Calculated properties

Formula; Symmetry; Method; Remark; Energy of mixing ΔE_mix (reference states: NbIr and VIr, both in space group P4/mmm) [meV per atom]
NbVIr2; P4/mmm; BEEF-vdW; doubtful: it includes the strain energy of another functional's geometry; 13.30